Calculated properties

Ag2Cd2Ga2Te3Se3 (C2) was studied in r2SCAN meta-GGA, where its total magnetic moment per atom equals 0.00 μB/atom.
NiPdCu6Be (I4mm) was studied in r2SCAN meta-GGA, where its total magnetic moment per atom equals 0.00 μB/atom.
Within r2SCAN meta-GGA, CsGa3F9 (P6/mmm) is found to have a total magnetic moment per atom of 0.00 μB/atom.
PbSnS2 (R3m) was studied in r2SCAN meta-GGA, where its total magnetic moment per atom equals 0.00 μB/atom.
Within r2SCAN meta-GGA, Ru7Pd5As36 (P-3) is found to have a total magnetic moment per atom of 0.00 μB/atom.
Within r2SCAN+rVV10, W2Si3As3SeS3 (P-6) is found to have a total magnetic moment per atom of 0.00 μB/atom.
Within r2SCAN meta-GGA, ZrNi2B2C (P4/nmm) (remark: the magnetic order is undecided) is found to have a total magnetic moment per atom of 0.00 μB/atom.
Within r2SCAN+rVV10, Mg6Se7 (P-3m1) is found to have a total magnetic moment per atom of 0.00 μB/atom.